DFT (r2SCAN) gives the Cl-O pair (Cl off-centre on a vacant Ru site and interstitial O) in Ru [P63/mmc] (96-site supercell, 4.22 Å apart, sharing 1 host neighbour, Cl beside 4 Ru, O beside 4 Ru) a shortest oxygen-ruthenium distance of 1.89 Å.